crystal  case  theory  remark  mean Born effective charge on Ho atoms [e]  mean Born effective charge on Hf atoms [e]  mean Born effective charge on O atoms [e]
HfO₂ (polar orthorhombic Pca2₁) doped with Ho on 18.8% of the cation sublattice and charge-balanced by vacancies on 4.69% of O sites  σ = 0, single SQS configuration, Hf₂₆Ho₆O₆₁  r2SCAN+rVV10  the polar phase is strongly distorted  3.94  5.12  -2.57